Calculated properties

compound & space group & system & theory & calculated band gap [eV] & experiment \\
\hline
CrMn2Ga & P4/mmm & (110) surface, 8.0 Å film & PBEsol+DMFT & 0.00 & - \\
Ti$_{2}$CO & - & (110)-oriented film, thickness ~8 Å, Ni replacing the outermost Ti atoms & HSE06 & 0.00 & - \\
WPd$_{2}$Ag & P4/mmm, no. 123 & - & HSE06 & 0.00 & - \\
CoGe$_{2}$(100) & C2/m, no. 12 & 7.2 Å thick film & HSE06 & 0.00 & bulk CoGe2 (phase not stated): band gap = 0 eV (metallic, no gap) \\
Mg2Sn3O8 & C2/m & - & BLYP & 2.62 & - \\
CaMgTaN$_{3}$(100) & P2$_{1}$/m, no. 11 & 11.5 Å thick film & HSE06 & 1.14 & - \\
MgHgI2 & R-3m & - & HSE06 & 3.58 & - \\
Ti$_{5}$W & Cmmm, no. 65 & - & LDA & 0.00 & - \\